First-principles data

compound, space group, case, theory, remark, result
gas-phase reaction Ni(dmae)2 → Ni(dmae) + dmae, -, dmae: 2-dimethylaminoethoxo, a collision-limit estimate on ωB97M-V//PBE0-D3(BJ), "not checked against measurements; unsure, as CCSD(T) disagrees; a ground state's spin is unsure", log10 of the upper limit to the high-pressure-limit rate constant (s⁻¹) at 200 °C -25.4; log10 of the upper limit to the high-pressure-limit rate constant (s⁻¹) at 300 °C -17.0; log10 of the upper limit to the high-pressure-limit rate constant (s⁻¹) at 400 °C -11.2
Pt5AgSi, "P4/mmm, tetragonal", -, GGA-PBEsol, not checked against measurements, total EPC strength λ 0.396; λ_tr (∥ a) 0.384; transport EPC constant λ_tr (c axis) 0.412; ω_ln (log-averaged phonon frequency) 11.2 meV
gas-phase reaction AsH2(OiPr) → AsH2(OH) + propene, -, -, transition-state theory on ωB97M-V//PBE0-D3(BJ), not checked against measurements, log10 of the high-pressure-limit unimolecular rate constant k∞ in s⁻¹ at 200 °C -14.2; log10 of the high-pressure-limit unimolecular rate constant k∞ in s⁻¹ at 300 °C -9.3; log10 of the high-pressure-limit unimolecular rate constant k∞ in s⁻¹ at 400 °C -5.8
"dissociative attachment of a free electron to IrH(PF3)2 (gas phase, products Ir(PF3)2⁻ and H)", -, -, r2SCAN-D4//ωB97X-D3(BJ), not checked against measurements, thermodynamic threshold energy at 0 K 0.45 eV
amorphous GaZnO_x (Ga/Zn = 1/2), -, "O atom (bonded to 2 Ga and 2 Zn; 3.05 Å from the defect) at interstitial H (charge -1; as a hydroxyl; nearest metals Ga at 2.3 Å, Zn at 2.4 Å, Ga at 2.7 Å, Ga at 2.8 Å and Zn at 2.9 Å)", HSE06 on r2SCAN geometries, "such values missed their lab check; a learned potential made the glass; metals trap two of the electrons, and in HSE06 such forms are almost never as stable as charge +1; the sign means little, as η is near 1", ¹⁷O quadrupole coupling constant (C_Q) 3.86 MHz
gaseous ZrMe⁺, -, "triplet, cation of: methylzirconium", r2SCAN-D4//ωB97X-D3(BJ), "the singlet is spin-contaminated, so the true gap is probably about twice this", ΔE_elec(singlet − triplet) 0.21 eV
gas-phase dissociative electron attachment e⁻ + SiCl3(dmae) → SiCl2(dmae) + Cl⁻, -, dmae: 2-dimethylaminoethoxo, B2GP-PLYP-D3(BJ)//ωB97X-D3(BJ), not checked against measurements, thermodynamic threshold energy at 0 K 0.97 eV
wurtzite AlN, P63mc, "Sr on Al's site, charge -1, no free-carrier scattering, 1e20 defects/cm³", HSE06 (partly with r2SCAN force constants) + T-matrix and Boltzmann transport, the same calculation in r2SCAN missed its lab check on dopants that give free carriers; the defect's scattering is probably a little low, mean phonon-defect scattering rate τ⁻¹ at a frequency of 2 THz 5.4 ns⁻¹; mean phonon-defect scattering rate τ⁻¹ at a frequency of 3 THz 430 ns⁻¹; mean phonon-defect scattering rate τ⁻¹ at a frequency of 4 THz 190 ns⁻¹; mean phonon-defect scattering rate τ⁻¹ at a frequency of 6 THz 100 ns⁻¹; mean phonon-defect scattering rate τ⁻¹ at a frequency of 8 THz 120 ns⁻¹; mean phonon-defect scattering rate τ⁻¹ at a frequency of 12 THz 110 ns⁻¹
silicon (110) passivated with hydrogen except at the sites involved, -, "reaction BH2* + H* → BH* + H2(g) (elimination from an adsorbed fragment; the group's H leaves with the other site's H, and its B atom bonds to that site) at two bonded surface atoms (Si-BH2 and Si-H), 1.25 nm² supercell", HSE06-D3(BJ)//r2SCAN+rVV10, not checked against measurements, "reaction energy to the separated products 2.04 eV; reaction energy (to the adsorbed products, before desorption) 1.98 eV; desorption energy of the gas-phase product 0.06 eV"
amorphous GaZnO_x (Ga/Zn = 1/5), -, "O atom (bonded to 3 Zn; 3.15 Å from the defect) at interstitial H (charge -1; as a hydroxyl; nearest metals Ga at 2.4 Å, Zn at 2.5 Å, Zn at 2.5 Å, Zn at 2.6 Å and Zn at 3.0 Å)", LAK on r2SCAN geometries, "such values missed their lab check; a learned potential made the glass; it may ionize in a larger cell; metals trap two of the electrons, and in HSE06 such forms are almost never as stable as charge +1; includes a lasting rearrangement of the glass", ¹⁷O quadrupole coupling constant (C_Q) 3.80 MHz
amorphous Al2O3 between TaN(001) electrodes with 4.8 more O per nm², -, O atom (bonded to 3 Al at 1.74 to 1.84 Å; 4.3 Å into the amorphous Al2O3 from the electrode's outer plane) in a stack, PBEsol ΔSCF on r2SCAN geometries, "atoms' shifts narrowly missed their lab check; one small model of the interface; the stack has a lower, rebuilt form; the oxide's binding energies are probably too high", "O 1s BE (vs. E_F, calibrated to one measured line) 531.50 eV"
gallium phosphide, "F-43m, cubic", "slip by 1/2[1-10] on the (111) plane, shuffle-set slip, 2×10²⁰ valence-band holes per cubic centimeter", r²SCAN, not checked against measurements, "unstable stacking fault energy γ_usf with in-plane relaxation also allowed 1463 mJ/m²; fraction of the full slip at which the generalized stacking fault energy peaks, also relaxed laterally 0.5"